Calculated properties

Formula, Symmetry, System, Functional, Remark, Result
Σ3 [1-10] (11-1)/(-1-15) ATGB in rocksalt HfN, -, -, r2SCAN, -, "largest interstitial void radius, measured to the nearest nucleus 2.15 Å"
bare Ru(0001), -, "reaction HfCp(NMe2)3 → Hf(C5H5)(NMe2)2* + NMe2* (HfCp(NMe2)3 = (cyclopentadienyl)tris(dimethylamido)hafnium) at a full inhibitor layer of butylphosphonic acid (bound by BuPO3H2 → PC4H10O3* + ½ H2; 5.7 per nm²), 1.57 nm² cell, gas at 10 Pa", transition-state theory on optB88-vdW//r2SCAN+rVV10, "not checked against measurements; a surface atom is drawn up, over an unknown barrier; from a constrained structure, not a true saddle; the reference layer relaxed to a lower form; the top may be a constrained point on the way into the layer; with estimated vibrations", base-10 logarithm of the unimolecular rate constant from the adsorbed state in s⁻¹ at 250 °C -52.5
zinc-blende GaAs, F-43m, "silicon replacing gallium (Si_Ga), charge +1, Td symmetry", HSE06 at r2SCAN's lattice, -, "average Si–As bond length (4 bonds of the defect Si, 64-site supercell, single k-point) 2.391 Å"
splitting of chemisorbed SiH2I into adsorbed SiHI and a hydrogen adatom on Si-terminated WSi2(112) with the tetragonal structure, -, -, optB88-vdW//rev-vdW-DF2, not checked against measurements, "reaction energy E_rxn, non-interacting separate adsorbates -0.37 eV"
Ta(CH3O)5/Al(CH3CH(CH2)CH3)3 thermal ALD process for Al3Ta on the Al-terminated Al3Ta(110) surface, -, "doses: 10 Pa for 2 s then 100 Pa for 10 s, with 5 s purges", a mean-field microkinetic model on RPBE//rev-vdW-DF2 (worse than guessing on published processes), "this model missed its lab check; the model has no sink for the precursor's carbon, so any that stays limits growth; saturation is unsure, as dense layers rebuild the surface; no growth of Al3Ta, with solid Al2O3 favoured; that may be false, as this functional puts deposition too far uphill; not yet steady", net Al growth per cycle at 200 °C 0.00 atoms/nm²; net Ta growth per cycle at 200 °C 0.014 atoms/nm²; net Al growth per cycle at 300 °C 0.00 atoms/nm²; net Ta growth per cycle at 300 °C 0.00 atoms/nm²; net Al growth per cycle at 400 °C 0.00 atoms/nm²; net Ta growth per cycle at 400 °C 0.00 atoms/nm²
S diffusion along the Σ11 symmetric tilt grain boundary of fcc Cu with boundary plane (113) and tilt axis [1-10], -, -, PBEsol, the same calculation in r2SCAN missed its lab check, "Arrhenius activation energy for diffusion along [1-10], including any point-defect formation term 1.37 eV; Arrhenius activation energy for diffusion along [33-2], including any point-defect formation term 1.61 eV; activation energy in the easiest direction minus the bulk value -0.24 eV; ΔQ + E_seg for the direction of lowest activation energy, with ΔQ = Qgb − Q_bulk -0.58 eV"
gas-phase reaction NbF5 + CH3OH → Nb(CH3O)F4 + HF, -, -, CCSD(T)//ωB97X-D3(BJ), the same calculation in ωB97M-V missed its lab check on transition metals' reaction enthalpies, heat of reaction ΔH at 298 K -5.2 kJ/mol
zinc-blende BAs, -, "gallium replacing boron (Ga_B), with the pure elements as reservoirs", r2SCAN with HSE06 band edges, not checked against measurements, formation energy for EF in the middle of the band gap 1.01 eV; stable charge state q at midgap EF 0.00 e
low quartz (SiO2), -, "defect pair of fluorine replacing oxygen and fluorine replacing oxygen (F_O–F_O), charge -1, spin 1/2, about C1 symmetry, nucleus: O with 2 Si at 1.59 to 1.68 Å, 3.71 Å from the atom with the most spin", r2SCAN on HSE06 geometries, this charge is never the stable one, ¹⁷O quadrupolar coupling constant CQ -4.50 MHz; local spin population from Voronoi analysis 0.058 electrons
aqueous oxidation of the Si-Si bond of SiH2-SiH2 in the ring SiH2(SiH2)3 (a cluster model of amorphous silicon) by HO2⁻, -, "3 further explicit waters, etchant at 1 mol/L, a second alternative to the lowest path found, multistep oxidation", LC-ωPBE-D3(BJ)/SMD//B3LYP-D4, this method missed its lab check, activation free energy at 25 °C (largest rise from the reactants or any earlier minimum) 63.6 kJ/mol
gaseous Zn(NHMe)2, -, name: bis(methylamido)zinc, r2SCAN-D4//ωB97X-D3(BJ), not checked against measurements; the ion is at best metastable, EA (adiabatic) -0.09 eV; E(neutral) − E(anion) at the anion's equilibrium geometry 0.95 eV
LiAuSn, P6_3/mmc, r2SCAN structure, r2SCAN, -, "specific Sharvin conductance, (0001) plane 0.645 ×10¹⁵ S/m²; specific Sharvin conductance, (10-10) plane 0.488 ×10¹⁵ S/m²; specific Sharvin conductance, (11-20) plane 0.488 ×10¹⁵ S/m²; specific Sharvin conductance, (10-11) plane 0.583 ×10¹⁵ S/m²"
ZB GaN containing 8.33% lanthanum (cation basis), -, "stress-free, one quasi-random Ga44La4N48 cell", r2SCAN+rVV10, -, Ga effective coordination number 4.0; mean bond length around Ga 1.956 Å; La effective coordination number 4.0; mean bond length around La 2.325 Å; N effective coordination number 3.8; mean bond length around N 1.961 Å
Pca21-phase Hf0.5Zr0.5O2 doped with 12.5% Y and 6.25% Ge (cation-site basis) and containing 3.12% compensating O vacancies (O-site basis), -, "stress-free, one quasi-random Hf13Zr13Y4Ge2O62 cell", r2SCAN+rVV10, not checked against measurements, VRH bulk modulus 193 GPa; polycrystalline shear modulus in the Hill approximation 88 GPa
reaction Al(N(CH3)2)Cl* → AlCl* + N(CH3)2* on Al-terminated θ-CuAl2(001), -, -, harmonic transition-state theory on optB88-vdW//rev-vdW-DF2, the same calculation in rev-vdW-DF2 missed its lab check on barriers; the surface itself rearranges, "log10(k1/s⁻¹), forward step, T = 200 °C 2.9; log10(k1/s⁻¹), forward step, T = 300 °C 4.8; log10(k1/s⁻¹), forward step, T = 400 °C 6.1"
amorphous In-Zn mixed oxide with a molar In-to-Zn ratio of 1:1, -, "Zn atom (bonded to 4 O at 1.96 to 2.27 Å), defect-free, quenched sample 3", HSE06 on r2SCAN geometries, "such values missed their lab check; a learned potential made the glass; the sign means little, as η is near 1", ⁶⁷Zn quadrupole coupling C_Q (eQV_zz/h) -21.7 MHz